Task: estimate the r²SCAN+rVV10 result for ZnSn$_2$Bi (R3m).
Answer: unsigned quadrupole coupling constant (QCC) of Bi 197 MHz and maximum bismuth nuclear quadrupole resonance (NQR) frequency 32.8 MHz

Task: estimate the DFT (r2SCAN) result for Ni8GaB2 (C2/m).
Answer: unsigned quadrupole coupling constant (QCC) of B 0.344 MHz and maximum boron nuclear quadrupole resonance (NQR) frequency 0.182 MHz

Task: estimate the DFT (r2SCAN) result for MnSc$_2$HfS$_6$ (R3).
Answer: unsigned quadrupole coupling constant (QCC) of Hf 127 MHz and maximum hafnium nuclear quadrupole resonance (NQR) frequency 27.1 MHz

Task: estimate the DFT (r2SCAN) result for CsLaCdO$_3$ (P2$_1$/m).
Answer: unsigned quadrupole coupling constant (QCC) of La 99.6 MHz, maximum lanthanum nuclear quadrupole resonance (NQR) frequency 20.6 MHz, electric field gradient V$_{zz}$ at Cd -23.5 ×10²¹ V/m² and EFG asymmetry (Cd) 0.32